InAgNi2 (space group P-6m2), Mg_In (9-fold site), 1 in 9 | r2SCAN | density of electronic states g(E) within roughly 0.4 eV on either side of the Fermi level 0.911 states/eV per atom
Zr4Rh4SbAs3 (space group P-43m) | PET-MAD-S 1.6 (machine-learned potential) | bulk elastic modulus 147 GPa
In2AgZr (space group P4/mmm) | PBEsol | average volume per atom 20.2 Å³ per atom
magnesium orthosilicate (space group Fddd), (001) surface plane, 8.1 Å film | HSE06 | ionisation energy 7.85 eV